amorphous multicomponent oxide with In, Ga and Zn cations in a mole ratio of 1:3:6, nearest metal to an H on metal at an O vacancy holding one H (charge -1; with two electrons trapped on metals) / HSE06 on r2SCAN geometries (remark: such values missed their lab check; a learned potential made the glass; some sites may ionize in a larger cell; some sites include a lasting rearrangement of the glass; most sites are probably less stable than at charge +1) / average magnitude of C_Q(⁶⁷Zn) over 16 such Zn sites: 21.0 MHz / smallest absolute ⁶⁷Zn NQCC (C_Q) of 16 sites with Zn in that position: 8.7 MHz / highest absolute value of C_Q(⁶⁷Zn) across 16 Zn-occupied sites: 43.9 MHz / site-to-site variation in the absolute ⁶⁷Zn quadrupole coupling constant C_Q (1σ, 16 zinc sites): 9.6 MHz
a-Ga-Zn-O (cation ratio Ga:Zn = 1:1), metal atom (of those within 4 Å) whose 1s level changes most at interstitial H (charge +1) / HSE06 on r2SCAN geometries (remark: such values missed their lab check; a learned potential made the glass; some sites include a lasting rearrangement of the glass) / average magnitude of C_Q(⁶⁷Zn) over 14 such Zn sites: 30.1 MHz / smallest absolute ⁶⁷Zn NQCC (C_Q) of 14 sites with Zn in that position: 12.2 MHz / highest absolute value of C_Q(⁶⁷Zn) across 14 Zn-occupied sites: 50.5 MHz / site-to-site variation in the absolute ⁶⁷Zn quadrupole coupling constant C_Q (1σ, 14 zinc sites): 12.2 MHz / absolute ⁷¹Ga C_Q (mean of 18 sites where that metal is Ga): 16.8 MHz / smallest absolute ⁷¹Ga NQCC (C_Q) across 18 sites where that atom is Ga: 4.9 MHz